HSE06 on r2SCAN+rVV10 geometries gives Hf₀.₇₅Zr₀.₂₅O₂ (polar orthorhombic Pca2₁) doped with La on 6.25% of the cation sublattice and charge-balanced by vacancies on 1.56% of O sites (σ = 0, one Hf₂₃Zr₇La₂O₆₃ SQS supercell, coherent polarization reversal with polar/spacer layer exchange) a calculated energy gap (at the transition state) of 5.42 eV.
PBEsol gives perovskite CaTiO₃ with 2 Ca replaced by Na and 2 Ti by Nb in a supercell of 8 formula units (single stress-free SQS cell, P1) (remark: not checked against measurements) a calculated energy gap of 2.44 eV.
HSE06 on r2SCAN+rVV10 geometries predicts that polar orthorhombic (Pca21) Hf0.5Zr0.5O2 with Al on 3.12% of the cation sites, Gd on 3.12% of the cation sites and compensating vacancies on 1.56% of the O sites (stress-free, one quasi-random Hf15Zr15AlGdO63 cell, uniform polarization reversal through the tetragonal structure) (remark: 4f levels left out) has a calculated energy gap (at the transition state) of 5.53 eV.
PBEsol gives the 16-formula-unit anatase TiO₂ cell containing 1 substitutional Er_Ti and 1 interstitial H_i (lowest-energy configuration found, zero stress, space group Pm) (remark: not checked against measurements; 4f levels left out) a calculated energy gap of 2.19 eV.
HSE06 on r2SCAN+rVV10 geometries predicts that an AbbA BcA-stacked parallel CdCl₂-on-GaSe heterobilayer (stacking listed bottom to top, anions in uppercase, layers strained to a common in-plane lattice constant) (remark: not checked against measurements) has a calculated energy gap of 2.65 eV.
HSE06 on r2SCAN+rVV10 geometries gives wurtzite AlN with 12.5% Ga and 12.5% Lu on the cation sublattice (stress-free, one Al₃₆Ga₆Lu₆N₄₈ SQS, most favourable unconstrained ferroelectric reversal path identified in a cell of 48 f.u.) a calculated energy gap (at the transition state) of 4.20 eV.
HSE06 on r2SCAN+rVV10 geometries gives polar orthorhombic (Pca21) HfO2 with Y on 6.25% of the cation sites and compensating vacancies on 1.56% of the O sites (clamped to the polar phase's (001) plane at +1% biaxial strain, in its own lowest orientation, one quasi-random Hf30Y2O63 cell) (remark: not checked against measurements) a calculated energy gap (counting any defect levels) of 4.97 eV.
r2SCAN+rVV10 gives ZnO, layered hexagonal, buckling suppressed by constraint, Co dopant on 8.33% of cation sites (fully relaxed Zn₄₄Co₄O₄₈ supercell, one special quasi-random structure) (remark: the same calculation in HSE06 missed its lab check; a structure has almost no gap, so the k-mesh may be too coarse) a calculated energy gap (counting any defect levels) of 0.14 eV.
rev-vdW-DF2 predicts that AbbA CbbC stacking of GaSe-type In₂SeTe (Te-In-In-Se from the bottom) on GaSe-type In₂SeTe (Se-In-In-Te from the bottom) (stacking order: bottom → top, anions: uppercase) (remark: not checked against measurements) has a calculated energy gap of 0.73 eV.
r²SCAN gives wurtzite Al0.67Sc0.33N with Hf on 8.33% of the cation sites and C on 8.33% of the anion sites (stress-free, one quasi-random Al28Sc16Hf4C4N44 cell) (remark: the same calculation in HSE06 missed its lab check) a calculated energy gap (counting any defect levels) of 2.52 eV.
LDA gives wurtzite ZnO with Co on 25% of the cation sites (stress-free, one quasi-random Zn36Co12O48 cell) (remark: the same calculation in HSE06 missed its lab check; an electronic state is unsure) a calculated energy gap (counting any defect levels) of 0.00 eV.
HSE06 on r2SCAN+rVV10 geometries gives Pca2₁ ZrO₂ with Al on 6.25% and Ta on 6.25% of the cation sites ((001)-oriented film at 0% biaxial strain, single Zr₂₈Al₂Ta₂O₆₄ special quasirandom structure, lowest unconstrained polarization-switching path found for 32 formula units) a calculated energy gap (at the transition state) of 5.45 eV.
HSE06 on r2SCAN+rVV10 geometries gives polar orthorhombic (Pca21) Hf₀.₅Zr₀.₅O₂ with Sc on 3.12% of the cation sites and F on 1.56% of the anion sites (σ = 0, one Zr₁₆Hf₁₅ScO₆₃F SQS supercell, coherent polarization reversal with polar/spacer layer exchange) (remark: another path to the same state is lower) a calculated energy gap (at the transition state) of 6.29 eV.
HSE06 on r2SCAN+rVV10 geometries predicts that antipolar orthorhombic (Pbca) HfO₂ co-doped with 6.25 cat.% Mg and 6.25 cat.% W (fully relaxed Hf₂₈Mg₂W₂O₆₄ supercell, one special quasi-random structure) (remark: not checked against measurements) has a calculated energy gap (counting any defect levels) of 3.95 eV.
HSE06 on r2SCAN+rVV10 geometries gives Pca2₁ Hf₀.₅Zr₀.₅O₂ with Sc on 9.38% and V on 9.38% of the cation sites (unstressed, one Hf₁₃Zr₁₃Sc₃V₃O₆₄ SQS, uniform polarization inversion, polar → tetragonal → reversed polar) a calculated energy gap (at the transition state) of 3.49 eV.
DD-PBE0 on r2SCAN+rVV10 geometries gives perovskite SrZrO3 with 1 In for Zr and 1 Nb for Zr in 8 formula units (lowest arrangement found, stress-free, space group P-1) (remark: not checked against measurements) a calculated energy gap of 4.68 eV.
r²SCAN gives w-AlN with 25% of the cation sites occupied by Mg and 25% by Hf (dopants filling adjacent c-planes in sequence) (σ = 0, Al₂₄Mg₁₂Hf₁₂N₄₈ supercell) (remark: the same calculation in HSE06 missed its lab check) a calculated energy gap (counting any defect levels) of 2.34 eV.
HSE06 on r2SCAN+rVV10 geometries predicts that a bilayer of BiTeCl (Te-Bi-Cl from the bottom) in AbC BaC stacking (stacking order: bottom → top, anions: uppercase) (remark: not checked against measurements) has a calculated energy gap of 1.51 eV.
HSE06 on r2SCAN+rVV10 geometries predicts that perovskite LaLuO3 ((110) film at -2% biaxial strain, space group Pnma) (remark: not checked against measurements; 4f levels left out) has a calculated energy gap of 6.54 eV.
rev-vdW-DF2 with spin-orbit coupling gives PtSSe stacked AbC BaC on a HfS₂ layer, its Se side down and S side up (Se-Pt-S) (stacking listed bottom to top, anions in uppercase, layers strained to a common in-plane lattice constant) (remark: not checked against measurements) a calculated energy gap of 0.27 eV.
r2SCAN+rVV10 gives P42/nmc tetragonal Hf₀.₅Zr₀.₅O₂ containing 6.25% lanthanum and 6.25% tantalum on the metal sites (ε_xx = ε_yy = +2% referred to the polar phase's (001) plane, this phase's own lowest-energy orientation, one SQS realization, Hf₁₄Zr₁₄La₂Ta₂O₆₄) (remark: not checked against measurements; the tetragonal cell is distorted, and is tetragonal only on average) a calculated energy gap (counting any defect levels) of 4.48 eV.
HSE06 on r2SCAN+rVV10 geometries gives hexagonal AlN (layered, sheets fixed flat) with an average Y cation-site occupancy of 25% and the dopants in successively filled adjacent layers perpendicular to c (σ = 0, Al₃₆Y₁₂N₄₈ supercell) (remark: this method missed its lab check) a calculated energy gap (counting any defect levels) of 2.58 eV.
PBEsol predicts that zinc blende Zn₀.₆₇Mg₀.₃₃O doped with Al on 4.17% of cation sites, charge-compensated by cation vacancies on 2.08% of cation sites (fully relaxed Zn₂₉Mg₁₆Al₂O₄₈ supercell, one special quasi-random structure) (remark: the same calculation in HSE06 missed its lab check) has a calculated energy gap (counting any defect levels) of 1.11 eV.
HSE06 on r2SCAN+rVV10 geometries predicts that polar orthorhombic (Pca21) HfO₂ with Ti on 6.25% of the cation sites (ε_xx = ε_yy = +2% referred to the polar phase's (001) plane, this phase's own lowest-energy orientation, one SQS realization, Hf₃₀Ti₂O₆₄) (remark: not checked against measurements) has a calculated energy gap (counting any defect levels) of 4.72 eV.
HSE06 on r2SCAN+rVV10 geometries gives polar orthorhombic (Pca21) HfO2 with Sc on 12.5% of the cation sites and compensating vacancies on 3.12% of the O sites ((111) film at +2% biaxial strain, one quasi-random Hf28Sc4O62 cell, uniform polarization reversal with the polar and spacer layers swapping roles) a calculated energy gap (at the transition state) of 5.48 eV.
HSE06 on r2SCAN+rVV10 geometries gives wurtzite GaN with 8.33% Li and 16.7% Ti on the cation sublattice (stress-free, one Ga₃₆Ti₈Li₄N₄₈ SQS, most favourable unconstrained ferroelectric reversal path identified in a cell of 48 f.u.) a calculated energy gap (at the transition state) of 2.29 eV.
PBEsol predicts that P42/nmc tetragonal ZrO₂ containing 12.5% lanthanum and 6.25% tungsten on the metal sites (fully relaxed Zr₂₆La₄W₂O₆₄ supercell, one special quasi-random structure) (remark: not checked against measurements; the tetragonal cell is distorted, and is tetragonal only on average) has a calculated energy gap (counting any defect levels) of 2.97 eV.
HSE06 on r2SCAN+rVV10 geometries gives Co-doped wurtzite ZnO with Co on 16.7% of cation sites (stress-free, one Zn₄₀Co₈O₄₈ SQS, homogeneous ferroelectric reversal along the path through the layered-hexagonal nonpolar reference) (remark: a structure has almost no gap, so the k-mesh may be too coarse; an electronic state is unsure) a calculated energy gap (at the transition state) of 2.07 eV.
LDA gives zinc blende GaN with Be on 25% of the cation sites and Hf on 25% of the cation sites (stress-free, one quasi-random Ga24Be12Hf12N48 cell) (remark: the same calculation in HSE06 missed its lab check) a calculated energy gap (counting any defect levels) of 2.00 eV.
r²SCAN gives orthorhombic ZrO₂ (space group Pbca, antipolar) (in-plane cell vectors of the polar phase's (011) plane scaled by -1% biaxial strain, own orientation of lowest energy) (remark: not checked against measurements) a calculated energy gap of 4.36 eV.
r2SCAN+rVV10 gives B3 (zinc blende) Al₀.₇₅Sc₀.₂₅N substitutionally doped with 4.17 cation% Hf and 4.17 anion% C (fully relaxed Al₃₄Sc₁₂Hf₂C₂N₄₆ supercell, one special quasi-random structure) (remark: the same calculation in HSE06 missed its lab check) a calculated energy gap (counting any defect levels) of 2.60 eV.
HSE06 on r2SCAN+rVV10 geometries gives La,Ce-codoped polar orthorhombic (Pca2_1) Hf₀.₅Zr₀.₅O₂ with La on 6.25% and Ce on 3.12% of the cation sites and compensating vacancies on 1.56% of the O sites (0 GPa, one Zr₁₅Hf₁₄La₂CeO₆₃ quasirandom supercell, spatially uniform +P to −P switching, cross-plane oxygen motion through Pbcm) a calculated energy gap (at the transition state) of 3.67 eV.